r2SCAN gives the (010) surface of Mg2Rh3Zn (space group Cmmm) (ending in MgRh over RhZn) a work function of 4.29 eV.
r2SCAN gives Ta$_7$Nb$_2$(0001) (space group P-3m1, no. 164) (terminated by half a plane of Nb, with Ta beneath) a work function of 3.76 eV.
r2SCAN predicts that Ba$_2$Ca$_2$Ni$_3$C$_5$(20-1) (space group C2/m, no. 12) (Ba-terminated, with Ni beneath) has a work function of 2.19 eV.
r2SCAN predicts that SrAg$_2$(011) (space group Imma, no. 74) (Ag-terminated, with SrAg beneath) has a work function of 3.28 eV.